DFT results

[DFT (r2SCAN)] tetragonal CdZnO2 (P-4m2), Hg_{Zn}, substituted fraction x = 1/8: computed energy gap between occupied and unoccupied states = 0.169 eV
[WC] orthorhombic BaCaGe (Pnma), (100) facet, thickness t = 4.2 Å: ionization energy = 1.27 eV
[PET-OMat-S (machine-learned potential)] c-BN, P_{N}, substituted fraction x = 1/27: ΔE_sub = 6.76 eV
[hybrid DFT (HSE06)] orthorhombic Ti3Nb3Si4 (Amm2), Mn_{Ti} (6-fold site), substituted fraction x = 1/9 (remark: doubtful: it includes the strain energy of another functional's geometry): ΔE_sub = 2.38 eV